DFT results

SiH$_2$I$_2$* dissociating to SiH$_2$I* + I* on Co/Si-terminated CoSi(100) at 0.6 iPr-dad/nm², 1.56 nm² cell, iPr-dad: 1,4-diisopropyl-1,4-diazabutadiene by RPBE//rev-vdW-DF2 => reverse activation barrier from the separately adsorbed products 0.76 eV, energy of the transition state relative to the gas-phase reactant -0.90 eV
the reaction Si2H6* → SiH3SiH2* + H* on Ru/Si-terminated CsCl-type RuSi(110) precovered with 3.1 PF3 per nm², 0.97 nm² cell by r2SCAN+rVV10//rev-vdW-DF2 (remark: the same calculation in rev-vdW-DF2 missed its lab check on clean surfaces' barriers; an adsorbate has partly split) => reverse activation barrier from the separately adsorbed products 0.99 eV